Simulation summary

* HgCd3Te4 (I-42m), (102) surface: r2SCAN ionization energy 5.40 eV